DFT (r2SCAN) gives BeTe [F-43m] an isotropic average of the lattice thermal conductivity tensor at 300 K of 78.48 W/(m·K) and an isotropic average of the lattice thermal conductivity tensor at 300 K in the absence of isotopic disorder of 157.9 W/(m·K).
PET-MAD-S 1.6 (machine-learned potential) predicts that cubic MgCdIn$_4$O$_8$ [F-43m] has an isotropic average of the lattice thermal conductivity tensor at 300 K of 11.91 W/(m·K) and an isotropic average of the lattice thermal conductivity tensor at 300 K in the absence of isotopic disorder of 11.99 W/(m·K).
DFT (r2SCAN) gives orthorhombic MgZn$_2$S$_2$Te [Imm2] (-2.4% axial strain in the [100] direction) an isotropic average of the lattice thermal conductivity tensor at 300 K of 9.291 W/(m·K) and an isotropic average of the lattice thermal conductivity tensor at 300 K in the absence of isotopic disorder of 9.660 W/(m·K).
Experimentally, unstrained Mg2SiO4 (forsterite, Pnma) has a thermal conductivity of 3.35 W/(m K) (298 K, substrate ceramic), a thermal conductivity of 3 W/(m K) (ceramic, 298 K) and a thermal conductivity of 3 W/(m K) (ceramic, approximate typical value). PET-MAD-S 1.6 (machine-learned potential) gives ringwoodite (dimagnesium silicate) (+1.5% axial strain in the [111] direction) an isotropic average of the lattice thermal conductivity tensor at 300 K of 26.14 W/(m·K), a 300 K lattice thermal conductivity (LTC) transverse to the c axis of 26.07 W/(m·K), a κ$_L$ along the c axis at 300 K of 26.27 W/(m·K) and an isotropic average of the lattice thermal conductivity tensor at 300 K in the absence of isotopic disorder of 26.85 W/(m·K).